Calculated properties

PBE predicts that GeScGaS4 [I-4m2, tetragonal] has an enthalpy of formation of -0.79 eV atom⁻¹.

rVV10 predicts that GeBi2In2Te7 [P-3m1] has a V/N of 33.4 A^3/atom.

PBEsol predicts that orthorhombic perovskite scandium aluminate (-1.5% [001] uniaxial strain) (remark: doubtful: the differences between the cells may be largely numerical noise or rounding) has a m_h* (harmonic average over directions) of 1.070 m_0.

SCAN predicts that TiSiO4 (titanium orthosilicate) [F-43m, cubic] (remark: doubtful) has a m_h* (harmonic average over directions) of 1.628 m_0.